Simulation summary

Compound	Symmetry	Case	Method	Computed HOMO-LUMO gap [eV]
SnGe2As4	P-42m	Pb_Sn, sublattice concentration 1/4	optPBE-vdW	0.000